* ZnO in R-3m, on the lattice of NiO: PBEsol shear modulus (VRH average) 96.52 GPa, isotropic Young's modulus in the Voigt–Reuss–Hill (VRH) scheme 261.6 GPa, C11 423.6 GPa, C12 233.1 GPa, C13 246.6 GPa, C33 407.7 GPa [lab value: unstrained ZnO (wurtzite, P63mc): Young's modulus 124 GPa (Voigt average from measured single-crystal stiffnesses); unstrained ZnO (zincite, P63mc): shear modulus 44.2 GPa (polycrystal, 298 K, 99% dense, ultrasonic interferometry)]